DFT results

| Compound | Symmetry | System | Theory | Remark | Result |
|---|---|---|---|---|---|
| Ca3Ni2O5 | Immm | - | WC | doubtful: it includes the strain energy of another functional's geometry | ΔH_f -2.32 eV/atom |
| BrIS2Y2 | #25 | - | rVV10 | without LO-TO splitting | top zone-centre optical mode 304 cm^-1 |
| Al6CuRh | #225 | - | SCAN | - | cell volume per atom 14.3 A^3/atom |
| IrPt2W3 | #123 | - | PBEsol | - | lowest ω_opt(Γ) (< 0 if imaginary) 74.98 cm^-1; ab-plane electron-phonon resistivity at room temperature 18.31 micro-ohm cm; phonon-limited electrical resistivity ρ_c at room temperature 51.18 micro-ohm cm; electron-phonon coupling constant λ 0.701; electron MFP at room temperature 5.934 nm |
| LiNaSe2Zn | #8 | - | DD-r²SCANH | - | calculated E_g 2.96 eV |
| Hf2MnW3 | #166 | at the lattice parameters of Hf2Cr3Mn | SCAN | - | mean density of states in a window of roughly ±0.2 eV centred on E_F 0.561 states/eV per atom |
| GaSe2Y | #6 | - | MACE-MPA-0 (machine-learned potential) | - | K_0 60 GPa |
| Ga7P2Sb5 | #160 | - | LDA | doubtful: it includes the strain energy of another functional's geometry | ΔH_f -0.14 eV/atom |
| Sr3Ti2PbO9 | P-3m1 | - | PBEsol | - | hole effective mass (harmonic mean over directions) 1.131 m_e |
| Ag2In2MgSr | #164 | - | r²SCAN+SOC | - | ΔH_f -0.32 eV/atom |
| Mg2O8OsRu | #3 | - | r2SCAN | - | cell volume per atom 10.8 A^3/atom |
| BGaInP3 | #156 | biaxially strained by +0.5% in the (0001) plane | HSE06 | - | calculated E_g 0.87 eV |
| Ba2Bi2O2S2Te | #12 | - | HSE06 | - | volumetric mass density 6.095 g/cm^3; mean nearest-neighbour (NN) spacing 2.461 Å; unit-cell parameter a 13.67 Å; cell length b 4.147 Å; unit-cell edge length c 10.46 Å; lattice parameter β (conventional cell) 122.6 ° |
| AuPd6Pt | #225 | - | PBEsol | - | mean density of states in a window of roughly ±0.2 eV centred on E_F 1.639 states/eV per atom |
| CuNi4Sc | #216 | under 6 GPa | HSE06 | - | cell volume per atom 11.9 A^3/atom |
| alpha-NaFeO2-type HfN2Sr | - | biaxially strained by -1% in the (0001) plane | PBEsol | - | calculated E_g 0.18 eV |
| Al2GaP2Sb | #119 | under 1 GPa | HSE12 | - | calculated E_g 1.81 eV |
| VRu2 | Immm | +1.6% biaxial strain in the (100) plane, other dimensions held | WC | - | calculated E_g 0.00 eV |
| Y2PdGa | P4/mmm | - | PBEsol | - | lowest ω_opt(Γ) (< 0 if imaginary) 81.84 cm^-1 |
| Ag2BaF8Ti | #10 | biaxially strained by +0.75% in the (100) plane | PBEsol | - | cell volume per atom 15.8 A^3/atom |
| Ga3IrRh2Sc3 | #189 | - | v2-sregTM | doubtful | mean density of states in a window of roughly ±0.2 eV centred on E_F 0.616 states/eV per atom |
| Cl5GaNa4 | #12 | - | PBEsol | doubtful | electron effective mass m* 1.28 m_e |
| HfMgO5Si | #9 | under 12 GPa | r²SCAN+D3(BJ)-ATM | - | cell volume per atom 11.1 A^3/atom |
| MgNaO4V | #63 | - | PET-OMAD-S (machine-learned potential) | - | cell volume per atom 11.9 A^3/atom |
| Ag2Se3TeY2 | #8 | - | r2SCAN | - | hole effective mass (harmonic mean over directions) 0.459 m_e; frequency of the highest optical mode at Γ in the computed cell 188.2 cm^-1; mixing energy relative to YAgSe2 and YAgTe2 in the P-421m structure 8.561 meV atom⁻¹ |
| Cs2Ge2S2Se2Sr | #12 | at the lattice parameters of Cs2SrSn2Se2S2 | PBEsol | doubtful | relative permittivity ε_r (electronic contribution, averaged over directions) 6.077; zero-frequency electronic refractive index (directional average) 2.465 |
| SrBaNBr | R-3m | - | r2SCAN | - | volumetric mass density 4.936 g/cm^3; mean nearest-neighbour (NN) spacing 2.863 Å; unit-cell parameter a 4.027 Å; unit-cell edge length c 45.84 Å; average Ba-site bond length (3 nearest neighbors) 2.763 Å |
| HfNiS4Zr | #8 | +2% biaxial strain in (001), no Poisson relaxation | PET-OMat-S+D3(BJ) (machine-learned potential) | without LO-TO splitting | top zone-centre optical mode 378 cm^-1 |
| NbW2 | #63 | biaxially strained by +2.4% in the (100) plane | MS2 | - | mean density of states in a window of roughly ±0.2 eV centred on E_F 0.460 states/eV per atom |
| O8ScSi2Ta | #119 | - | PBEsol | - | ΔH_f -3.04 eV/atom |
| C3Ti2Zr | #71 | - | r²SCAN+SOC | - | cell volume per atom 11.2 A^3/atom |
| Au2HfMg | #225 | at the lattice parameters of MgHfPd2 | optB88-vdW | without LO-TO splitting | top zone-centre optical mode 281 cm^-1 |